Computed values

At the B2GP-PLYP-D3(BJ)//ωB97X-D3(BJ) level, the gas-phase dissociative ionization e⁻ + Al(nBu)Cl2 → AlCl2 + nBu⁺ (rearranged) + 2 e⁻ (remark: not checked against measurements) shows a 0 K thermochemical threshold energy of 10.40 eV. At the B2GP-PLYP-D3(BJ)//ωB97X-D3(BJ) level, the gas-phase dissociative ionization e⁻ + HfH(NMe2)2 → HfH(NMe2)⁺ + NMe2 + 2 e⁻ (remark: not checked against measurements) shows a 0 K thermochemical threshold energy of 10.29 eV.